{"compound": "hydroxylated m-ZrO2(-111) at a bridging OH coverage of 4.5 nm⁻²", "system": "C atom (bonded to H, O and C, and to O of the surface) of intact adsorbed benzaldehyde, adsorbate coverage of 0.75 per nm²", "method": "r²SCAN on r²SCAN+rVV10 geometries", "remark": "a bond of the surface opens", "ground-state Bader charge of C [e]": 1.09, "Bader charge of C with the core hole (hole charge included) [e]": -0.01, "adsorbate Bader electron gain in the core-hole state (overstates charge transfer)": 0.54}
{"compound": "normal Si–Si bond carrying 2 additional Cl atoms close to the interface of Si(001) with nitrided SiO2", "system": "1.2 Å on the silicon side of interface no. 1", "method": "HSE", "remark": "one site in one model; the defect moves or rebonds away from this site; not checked against measurements", "passivation energy relative to Cl2 molecules (negative if exothermic) with the Fermi level at Si midgap [eV]": -0.65, "passivation reaction energy (negative if exothermic) from 2 HCl, releasing H2 (Fermi level at mid-gap of Si) [eV]": 1.31}
{"compound": "wurtzite GaN", "space_group": "P63mc", "system": "Au on Ga's site, charge -2, no free-carrier scattering, 1e20 defects/cm³, averaged over directions", "method": "r²SCAN + T-matrix and Boltzmann transport", "remark": "this method missed its lab check on dopants that give free carriers", "lattice thermal conductivity κ_L at 300 K in the mass-only approximation for defect scattering [W m-1 K-1]": 109}
{"compound": "β-Si3N4(0001) (6.0 NH2/nm², 6.0 NH/nm²)", "system": "Cl atom (in Cl4H5HfN3Ta; bonded to Ta; Cl-Ta 2.42 Å; one of 3 alike) of the adsorbed product of the step Hf-N-H* + TaCl5 → Hf-N-TaCl4* + HCl (earlier: HfCl4 binds at N-H and loses Cl as HCl, then NH3 replaces the grafted group's Cl with NH2, releasing HCl (three times)), adsorbate coverage of 0.67 per nm²", "method": "HSE06 ΔSCF on r²SCAN+rVV10 geometries", "remark": "not checked against measurements; the product may have lower forms", "Cl 2p3/2 core-level shift vs. the mean of the 5 Cl atoms bonded to Ta in gas-phase TaCl5 [eV]": -4.04}
{"compound": "cubic In2O3", "system": "defect pair of an indium-site vacancy and gallium incorporated on the indium sublattice (V_In–Ga_In), at In sites with 6 O neighbors (average 2.19 Å) and 6 O neighbors (average 2.19 Å), spin moment 1 μB in the -2 charge state and 0 μB in the -3 charge state, with the -3 charge state in a metastable structure", "method": "DD-r²SCAN + one-dimensional multiphonon theory with HSE06 coupling", "remark": "one charge is never the lowest (negative U); the host also self-traps holes; from an extrapolated curve; other routes probably dominate; such values missed their lab check badly, and real capture can be far faster", "direct NMP hole capture cross section, 300 K, charge state -3 [cm²]": 1e-18}
{"compound": "Be on Ti's site in amorphous TiSi", "system": "mean over sites", "method": "RPBE on r²SCAN geometries", "remark": "not checked against measurements; a learned potential made the glass; only 1 site gave a value; sites were chosen for an easy hop of the host's atom", "impurity–vacancy binding energy with a neighboring V_Ti (positive values mean attraction) [eV]": -0.42, "ΔQ relative to Ti self-diffusion (ΔE_m − E_b, vacancy mechanism, E_b > 0 for attraction) [eV]": -0.11}
{"compound": "clean surface of Al2O3 in the amorphous phase", "system": "surface Al atom (bonded to 3 O, and to N of the adsorbate; 0.1 Å below the adsorbate-free surface's top heavy atom) beside intact adsorbed SiMe3(NMe2), adsorbate coverage of 0.90 per nm²", "method": "r²SCAN ΔSCF on r²SCAN+rVV10 geometries", "remark": "its lab check passed, but had no case like this; one small patch, and a learned potential made the glass; its calibration, in a metal, may not carry over; at best metastable, as a reacted form is lower", "Al 2p3/2 core ionization energy (relative to the vacuum level of the surface with no adsorbate, calibrated using one experimental peak) [eV]": 79.01}
{"compound": "single-layer SnS2 stacked on polar single-layer Al2Se3 with the α-In2Se3 structure", "system": "(1×1) on (1×1), polar sheet strained to be commensurate, on flipping its out-of-plane polarisation from away to towards SnS2", "method": "rev-vdW-DF2", "remark": "not checked against measurements; rough, as the gap is nearly or fully closed", "variation of the out-of-plane electrostatic potential step Δφ (upper vacuum minus lower vacuum) [V]": 2.845, "shift in VB offset, SnS2 VB top minus polar-layer VB top [eV]": -1.062, "change in the SnS2 conduction band edge measured from the polar layer's conduction band edge [eV]": -1.129, "variation of the average electric potential at the SnS2 atomic positions, measured from the corresponding polar-layer average [V]": 1.093}
{"compound": "cubic HfC", "space_group": "Fm-3m", "system": "lithium incorporated on the hafnium sublattice (Li_Hf), chemical-potential range limited by precipitation of the pure elements or by vacancies forming spontaneously, without other compounds as competing phases", "method": "RPBE on r²SCAN geometries", "remark": "not checked against measurements", "Li impurity formation energy in the Hf-rich limit, referenced to bulk Li [eV]": 5.00, "Li impurity formation energy in the C-rich limit, referenced to bulk Li [eV]": 3.88}
{"compound": "BPSG (Si28B6P4O75 model, Si:B:P = 14:3:2)", "system": "reaction P-O + CH3OH → P-OCH3 + H-O of one molecule with one P-O bond, at one 1.57 Å bond picked as typical, with the attacked P bonded to 4 O, and the leaving O to 1 P and 1 Si at an angle of 163° to the bond, before the molecule comes", "method": "r²SCAN+rVV10", "remark": "the glass is a bond-switching model", "Bader atomic charge Q of the attacked phosphorus centre [e]": 3.77, "net Bader charge on the departing O [e]": -1.61}
{"compound": "water attack on cluster-modeled SiO2 (Si(OH)F2-OSiH3) with Si-O bond rupture in aqueous solution", "system": "alternative associative route rather than the lowest found, in neat water with 6 additional explicit waters", "method": "LC-ωPBE-D3(BJ)/SMD//B3LYP-D4", "remark": "this method missed its lab check", "overall free-energy barrier ΔG‡ (25 °C, largest climb from the reactants or any earlier minimum) [kJ/mol]": 38.2}
{"compound": "adsorbate-free wurtzite-type ZnO(10-10)", "system": "etch step SOCl2(g) → Cl (on 2 Zn) + SOCl (on 1 O and 1 Zn), with the surface's Zn-O formed, and Zn-O parted (SOCl2 breaking its S-Cl bond), computational cell spanning 1.34 nm² in the surface plane", "method": "rev-vdW-DF2//r²SCAN+rVV10", "remark": "not checked against measurements", "adsorption energy E_ads before reaction (negative = exothermic) [eV]": -0.65}
{"compound": "InP", "system": "hydrogen at an interstitial site (H_i), charge 0, spin 1/2, about C3v symmetry, nucleus: In with 4 P at 2.55 to 2.56 Å, 4.23 Å from the atom with the most spin, mean of 3 alike", "method": "PBEsol on HSE06 geometries", "remark": "this charge is never the stable one; the isotropic part lacks core polarization", "indium-115 isotropic HFC constant [MHz]": 174, "axial hyperfine parameter b for indium-115 (with A∥ = a + 2b) [MHz]": 6.14}
{"compound": "bare amorphous HfO2 plus 10.0 HF/nm²", "system": "recoil ejection of H from the surface, H coordinated to 1 F of the surface, topmost atom 2.12 Å higher, H kicked straight out along the normal, lateral cell area 1.19 nm², 0 K", "method": "r²SCAN molecular dynamics", "remark": "not checked against measurements; a weaker kick sends it skimming sideways, and might free it in the end; a learned potential made the glass; from the kinematics of one elastic head-on hit from behind, so not a sputtering threshold", "He ion energy required to give the threshold recoil in a head-on elastic collision [eV]": 11.7, "Ne ion energy required to give the threshold recoil in a head-on elastic collision [eV]": 41.4, "Ar ion energy required to give the threshold recoil in a head-on elastic collision [eV]": 78.2, "Kr ion energy required to give the threshold recoil in a head-on elastic collision [eV]": 160, "Xe ion energy required to give the threshold recoil in a head-on elastic collision [eV]": 248, "critical electron-beam energy for recoil ejection [keV]": 3.44}
{"compound": "clean Cu(111)", "system": "one impact of a neutral 35 eV Ar atom, θ_i = 0°, aim point 0.1 Å off the centre of the largest gap between the top atoms, impact parameters 1.36 Å and 1.47 Å to two Cu atoms at the top, T = 0 K", "method": "r²SCAN molecular dynamics", "remark": "not checked against measurements; one trajectory, not a mean", "residual broken-bond count in the slab": 0.00}
{"compound": "reaction NiCl2* → NiCl* + Cl* on Ni-terminated δ-Ni2Si(100) (axes b < a < c) precovered with 5.7 Cl per nm²", "system": "1.05 nm² of surface per periodic cell", "method": "harmonic transition-state theory on r²SCAN+rVV10//rev-vdW-DF2", "remark": "the same calculation in rev-vdW-DF2 missed its lab check on clean surfaces' barriers; the saddle has no imaginary mode on a rigid slab", "log₁₀ of the reaction probability per gas-surface collision at 300 °C, without blocking by the layer": 0.0}
{"compound": "shorted capacitor of polar (Pca21) Hf0.5Zr0.5O2 (001) on Ti-ended TiN(111) and under Pd(111)", "system": "8 cation planes thick, ordered alloy, rock-salt TiN and fcc Pd strained to fit the film, abrupt single-domain model, polarization counted from cubic fluorite, polarized toward the top interface", "method": "RPBE on r²SCAN+rVV10 geometries", "remark": "the same calculation in HSE06 missed its lab check; the top electrode is strained by up to 5.4%", "electron Schottky barrier height with polarization pointing away from the interface [eV]": 1.08, "electron Schottky barrier height with polarization pointing toward the interface [eV]": 3.13, "depth of the valence-band maximum below the electrode Fermi level (P away from the interface) [eV]": 3.15, "Φ_p (P pointing toward the interface) [eV]": 1.10}
{"compound": "amorphous 2:1:3 indium-gallium-zinc oxide", "system": "O atom (neighbours Zn at 1.92 Å (which has 4 O), Zn at 2.01 Å (5 O), In at 2.03 Å (6 O), In at 2.54 Å (5 O)), non-defective cell, melt-quench realization 4", "method": "r²SCAN", "remark": "not checked against measurements; a learned potential made the glass", "initial-state O 1s binding energy relative to the average for oxygen in the defect-free film [eV]": -0.34}
{"compound": "non-crystalline In-Ga oxide of metal composition In:Ga = 1:1", "system": "H atom (neighbours Ga at 1.73 Å (which has 4 O), Ga at 1.75 Å (3 O); nearest O at 2.48 and 2.58 Å) at an O vacancy holding two H (charge +2; as one H on metal and a hydroxyl; the missing O was bonded to 3 Ga; nearest metals Ga at 1.9 Å, Ga at 2.0 Å, Ga at 2.4 Å, In at 3.3 Å and Ga at 3.3 Å)", "method": "r²SCAN", "remark": "such values missed their lab check, which had only other elements; a learned potential made the glass", "²H C_Q [MHz]": 0.075, "electric-field-gradient (EFG) asymmetry η": 0.17}
{"compound": "cubic CaO", "space_group": "Fm-3m", "system": "under uniaxial tension along [111], all other stress components relaxed", "method": "r²SCAN", "remark": "past the first instability in r2SCAN", "true stress σ at a tensile strain of 20% [GPa]": 39.0, "true stress σ at a tensile strain of 22.5% [GPa]": 42.6, "true stress σ at a tensile strain of 25% [GPa]": 45.8, "true stress σ at a tensile strain of 27.5% [GPa]": 48.4, "true stress σ at a tensile strain of 30% [GPa]": 50.7, "true stress σ at a tensile strain of 32.5% [GPa]": 52.5}
{"compound": "hafnon (HfSiO4)", "system": "beryllium incorporated on the silicon sublattice (Be_Si)", "method": "HSE", "remark": "this charge state isn't settled", "shortest Be–O bond length, q = +2 [angstrom]": 1.43, "Δr(Be) from the lattice site, q = +2 [angstrom]": 0.43, "shortest Be–O bond length, q = +1 [angstrom]": 1.46, "Δr(Be) from the lattice site, q = +1 [angstrom]": 0.44, "shortest Be–O bond length, q = 0 [angstrom]": 1.57, "Δr(Be) from the lattice site, q = 0 [angstrom]": 0.19}
{"compound": "gas-phase dissociative ionization e⁻ + Hf(NMe2)2(OH)2 → Hf(NMe2)(OH)2 + NMe2⁺ (rearranged) + 2 e⁻", "method": "B2GP-PLYP-D3(BJ)//ωB97X-D3(BJ)", "remark": "not checked against measurements", "thermochemical threshold at 0 K [eV]": 9.77}
{"compound": "BAs (space group F-43m) doped with Si to 1.1×10²¹ cm⁻³ (3.12% substitution of As)", "system": "periodic impurity array (q = 0), undoped r2SCAN latt. params., site sym. -43m", "method": "r²SCAN", "remark": "not checked against measurements", "avg. NN bond length at the Si atom [angstrom]": 2.036, "displacement of the Si atom from its ideal lattice site [angstrom]": 0.00, "mean nearest-neighbour distance at the substitution site in the pristine host [angstrom]": 2.072}
{"compound": "chlorine-on-oxygen substitutional defect in InGaZnO4 (amorphous, 270 K/ps cooling)", "system": "site-averaged", "method": "r²SCAN + transition-state theory", "remark": "a learned potential made the glass; not checked against measurements; a lower hop is often missed; one hop doesn't show how mobile it is", "log10 k_hop for Cl relocating by its lowest-barrier hop, k in s⁻¹, q = +1, 100 °C": -11.4, "log10 k_hop for Cl relocating by its lowest-barrier hop, k in s⁻¹, q = +1, 250 °C": -4.3, "log10 k_hop for Cl relocating by its lowest-barrier hop, k in s⁻¹, q = +1, 400 °C": -0.4}